First-principles data

Crystal & Space group & System & Theory & Remark & Result \\
\hline
Hf2Sn & I4/mmm & (001) surface, 9.6 Å film & r2SCAN & - & surface energy 2.81 J/m2 \\
AgAsS & Pnma & Se substituting for As, 1 in 8 & r2SCAN & - & lattice constant a 11.93 Å; lattice constant b 4.036 Å; lattice constant c 5.912 Å; mean distance from the doped site to its nearest neighbour 2.225 Å; change in volume per atom 1.211 % \\
InAlN2 & Pmm2 & Cd substituting for In (site 1 of 2), 1 in 12 & DD-RSH-CAM & - & calculated gap between filled and empty levels 0.965 eV; net spin moment of the cell 1 μB; largest spin moment on one atom 0.397 μB \\
Li2HCl & R-3m & (11-20) surface, 15.0 Å film & r2SCAN+D3(BJ) & doubtful: it includes the strain energy of another functional's geometry & surface energy 0.44 J/m2 \\
TiIrRhIn & #119 & Ti-site Mo (MoTi), 1 of 8 replaced & HSE06 & - & density of states within about 0.4 eV of the Fermi level 0.266 states/eV per atom; spin polarisation near the Fermi level 5.20 %; largest spin moment on one atom 0.896 μB \\
ZrMnRh₂ & #225 & - & PBEsol & - & net moment 1.18 μB/atom \\
Sc3Cu4Ge4 & C2/m & - & PBEsol & - & density of states within about 0.4 eV of the Fermi level 0.262 states/eV per atom \\
Mn₂Ge & #194 & Mn-site Ag (AgMn) (11-fold site), 25% Ag doping & r2SCAN & - & lattice constant a 4.438 Å; lattice constant c 5.667 Å; mean distance from the doped site to its 11 nearest neighbours 2.825 Å; change in volume per atom 17.28 % \\